Calculated properties

According to r2SCAN+SOC, FeRhAl2 (space group P4/mmm) has a magnetocrystalline anisotropy constant of 0.022 MJ/m³ and a magnetocrystalline anisotropy (MCA) of 0.0072 meV per magnetic atom.
At the DFT (r2SCAN) level, Sr6Ga2Sn (space group Immm) shows an E_coh of 2.62 eV per atom, a DOS at EF of 0.50 per eV per atom, an unrenormalised electronic heat capacity coefficient of 10.53 mJ/(mol K²) and a density ρ of 3.82 g/cc.
According to r2SCAN+rVV10, the 197Au Mössbauer spectrum of BaAuSb3 (space group P2_1/m) has an Au quadrupole splitting of -0.90 mm/s, an electric field gradient Vzz at Au of -8.20 ×10²¹ V/m² and an asymmetry parameter of the electric field gradient at Au of 0.48.
According to r2SCAN+rVV10, the 197Au Mössbauer spectrum of Tl2AuBr5 (space group C2/m) has an Au quadrupole splitting of 0.36 mm/s, an electric field gradient Vzz at Au of 3.38 ×10²¹ V/m² and an asymmetry parameter of the electric field gradient at Au of 0.07.
According to r2SCAN+rVV10, CeAgSb2 (space group P4/nmm) has an ε1 at 633 nm of 5.9.
At the r2SCAN+rVV10 level, Ba2Ir2GeSi (space group P4mm) shows a magnetic moment of 0.00 μB per atom.
According to r2SCAN+SOC, Co2PdPtSi2 (space group P4mm) has a magnetocrystalline anisotropy constant of -0.11 MJ/m³ and a magnetocrystalline anisotropy (MCA) of -0.025 meV per magnetic atom.
At the DFT (r2SCAN) level, TaVCoPt (space group Pmmm) shows an electric field gradient Vzz at Pt of -10.9 ×10²¹ V/m² and an asymmetry parameter of the electric field gradient at Pt of 0.21.
According to r2SCAN+rVV10, Rb2AcUSe4 (space group P2/m) has a magnetic moment of 0.38 μB per atom.
At the DFT (r2SCAN) level, LaIrPd2Al4 (space group R-3m) shows an electric field gradient Vzz at Ir of 1.48 ×10²¹ V/m² and an asymmetry parameter of the electric field gradient at Ir of 0.00.
According to r2SCAN+SOC, Fe5NiPt2 (space group Pbam) has a Ni orbital moment for magnetization along the a axis of 0.035 μB, a Pt orbital moment for magnetization along the a axis of 0.092 μB, a Ni orbital moment for magnetization along the b axis of 0.035 μB and a Pt orbital moment for magnetization along the b axis of 0.094 μB.
At the r2SCAN+SOC level, positive charge carriers (holes) in BaSr3Si2 (space group Pmc2_1) (remark: The undoped crystal's own electrons and holes change the coefficient by 10 μV/K or more up to 10¹⁹ per cm³ at 600 K and up to 10²⁰ at 900 K, and the second set's often at heavier doping and lower temperature too. Those values, of which some even have their sign reversed, hang on the gap, and on giving electrons and holes the same relaxation time. r2SCAN usually makes a gap too narrow. HSE06 gives these bands a gap of 0.56 eV) shows a peak τ-scaled power factor σS²/τ at 900 K of 18 ×10¹⁰ W/(m K² s).